DFT results

Calculations on C6H8O4 [No. 1] (4 GPa) with DD-r2SCANH (remark: doubtful: the cell's symmetry or starting geometry may have kept it from a lower structure) yield a calculated smallest direct gap of 6.848 eV.